Calculated properties

Task: estimate the r2SCAN+rVV10 result for MoCl5 adsorbed on a full inhibitor layer of 1-octanethiol (bound by OctSH → C8H17S* + ½ H2; 5.6 per nm²) on TiN(100) (clean surface) (1.78 nm² cell).
Answer: shortest Cl–H distance between the molecule and an inhibitor (Cl in the molecule, H in the inhibitor) 2.83 Å, precursor Mo height relative to the top of the undisturbed layer (highest heavy atom) 2.9 Å and net molecular charge in the adsorbed state (Bader partitioning) -0.38 e